According to HSE, the V_Al^{0} defect (site 5 of 6) in GaAl6N3P4 in R3m, No. 160 (42-atom host supercell) has a computed HOMO-LUMO gap of 0.000 eV and a largest atomic spin magnetic moment of 0.190 μB.
At the r²SCAN+D3(BJ)-ATM level, the C_N defect (site 5 of 5) in In4Al2N5P in P3m1, No. 156 (substituted fraction x = 1/15) shows a computed HOMO-LUMO gap of 0.000 eV.
At the HSE level, a neutral Sn vacancy (next to 4 Si) in Sn3GeSi2 in I-4m2 (30-atom cell) shows a computed HOMO-LUMO gap of 0.000 eV.
According to HSE06+D3(BJ), the V_Mo^{0} defect (site 3 of 4) in Mo4SSe6Te in Pm, No. 6 (24-atom host supercell) (remark: doubtful: the cell, or its vacuum, may be too small for this result) has a computed HOMO-LUMO gap of 0.000 eV.
According to r²SCAN, the Lu_Ba defect in BaCuP2O7 in P-1, No. 2 (substituted fraction x = 1/4) has a computed HOMO-LUMO gap of 0.000 eV.
At the HSE12 level, the Au_Zn defect (site 4 of 4) in Cd4Zn4Se7Te in Pm, No. 6 (substituted fraction x = 1/8) shows a computed HOMO-LUMO gap of 0.000 eV.
According to r²SCAN50, the Ge_Ga defect in AgZn2GaSe4 in Pm, No. 6 (substituted fraction x = 1/4) has a computed HOMO-LUMO gap of 2.307 eV, a total spin moment m_s of the cell of 1 μB and a largest atomic spin magnetic moment of 0.176 μB.
According to GGA-PBEsol, Se substituting for O (site 4 of 4) in NaFeSO4F in P-1 (1 in 16) has a computed HOMO-LUMO gap of 0.171 eV.
At the DFT-LDA level, a neutral Se-on-Sn antisite (3-fold site) in Sn2Ge2SeTe3 in R3m (32-atom cell) shows a computed HOMO-LUMO gap of 0.000 eV.
At the PBEsol+D3(BJ) level, a neutral Al vacancy (site 3 of 6) in Al3PSb2 in P3m1 (36-atom cell) shows a computed HOMO-LUMO gap of 0.000 eV.
At the mBEEF level, the As_i^{0} defect in B6P5As in Cm, No. 8 (24-atom host supercell) shows a computed HOMO-LUMO gap of 0.000 eV.
According to DFT-LDA, the Sb_Te defect in CuHg2GaTe4 in I-42m, No. 121 (substituted fraction x = 1/16) has a computed HOMO-LUMO gap of 0.000 eV.
At the BEEF-vdW level, the In_Zn defect in HgZnSe2 in I-42d, No. 122 (substituted fraction x = 1/8) shows a computed HOMO-LUMO gap of 0.000 eV.
At the HSE level, a neutral In vacancy in Li2InGaSe4 in I-4 (40-atom cell) shows a computed HOMO-LUMO gap of 0.000 eV, a total spin moment m_s of the cell of 1 μB and a largest atomic spin magnetic moment of 0.130 μB.
According to DD-r²SCANH, the N_i^{0} defect in InAl7N8 in Cm, No. 8 (32-atom host supercell) has a computed HOMO-LUMO gap of 3.002 eV, a total spin moment m_s of the cell of 1 μB and a largest atomic spin magnetic moment of 0.508 μB.
At the r²SCAN0 level, a neutral O vacancy (site 3 of 8) in HfTiSi2O8 in Cm (36-atom cell) shows a computed HOMO-LUMO gap of 2.037 eV and a total spin moment m_s of the cell of 2 μB.
According to SOGGA, Ag substituting for Hg (site 3 of 3) in Hg3ZnTe4 in R3m (1 in 12) has a computed HOMO-LUMO gap of 0.000 eV.
At the HISS level, the Fe_S defect in SO3 in P21/c, No. 14 (substituted fraction x = 1/8) shows a computed HOMO-LUMO gap of 4.036 eV, a total spin moment m_s of the cell of 2 μB and a largest atomic spin magnetic moment of 0.795 μB.
According to r²SCAN, the V_Ge^{0} defect (site 2 of 5) in Si6Ge5Sn in Pm, No. 6 (24-atom host supercell) has a computed HOMO-LUMO gap of 0.000 eV.
At the optB88-vdW level, the Sb_Sc^{0} defect (12-fold site) in Sc6WSb2 in P31m, No. 157 (27-atom host supercell) shows a computed HOMO-LUMO gap of 0.000 eV.
According to HSE, the Ru_Cu defect in tetragonal spinel GeCu2O4 (substituted fraction x = 1/8) has a computed HOMO-LUMO gap of 0.572 eV, a total spin moment m_s of the cell of 1 μB and a largest atomic spin magnetic moment of 1.702 μB.
At the rVV10 level, a neutral Co vacancy in NbCoTe2 in P3m1 (36-atom cell) (remark: doubtful: the moment doesn't fit the electron count, so bands are partly filled on this k-mesh) shows a computed HOMO-LUMO gap of 0.000 eV.
According to r²SCAN+rVV10, the Re_Ga defect (site 2 of 2) in gamma-GaSe (dopant: Re, 12.5%) (remark: doubtful: the moment doesn't fit the electron count, so bands are partly filled on this k-mesh) has a computed HOMO-LUMO gap of 0.000 eV.
According to DD-RSH-CAM, the B_i^{0} defect in SrZnB2O5 in C2, No. 5 (27-atom host supercell) has a computed HOMO-LUMO gap of 3.547 eV, a total spin moment m_s of the cell of 1 μB and a largest atomic spin magnetic moment of 0.277 μB.
At the r²SCAN0 level, the V_In^{0} defect (next to 2 N and 2 P) in In2Al2N3P in Pm, No. 6 ((001) biaxial strain ε = -2.4% (indexed on the ordered crystal's axes), 32 atoms per cell) shows a computed HOMO-LUMO gap of 2.121 eV, a total spin moment m_s of the cell of 1 μB and a largest atomic spin magnetic moment of 0.572 μB.
According to GW (G0W0@r²SCAN), a neutral As vacancy in Al4P3As in Amm2 (32-atom cell) (remark: doubtful) has a computed HOMO-LUMO gap of 0.463 eV.
At the HSE06+D3(BJ) level, the Sb_S defect (site 3 of 5) in Sn4PtS10 in P-3m1, No. 164 (substituted fraction x = 1/30) shows a computed HOMO-LUMO gap of 0.000 eV.
At the GGA-PBEsol level, the V_P^{0} defect in Fr2AsP2 in Fmmm, No. 69 (30-atom host supercell) shows a computed HOMO-LUMO gap of 0.114 eV.
According to optB86b-vdW, the N_O defect (site 8 of 8) in Ta3NbO10 in Cm, No. 8 (dopant: N, 10%) has a computed HOMO-LUMO gap of 0.871 eV.
At the mBEEF level, the As_Ga^{0} defect (site 1 of 2) in In4Ga2PAs5 in Pm, No. 6 (24-atom host supercell) shows a computed HOMO-LUMO gap of 0.000 eV.
At the N12 level, the Mo_Nb defect (site 3 of 4) in Ta3Nb5P8 in Amm2, No. 38 (substituted fraction x = 1/10) shows a computed HOMO-LUMO gap of 0.000 eV.
According to HISS, the V_F^{0} defect (2-fold site) in FeBi2F8 in C2/m, No. 12 (33-atom host supercell) has a computed HOMO-LUMO gap of 2.327 eV, a total spin moment m_s of the cell of 11 μB and a largest atomic spin magnetic moment of 3.575 μB.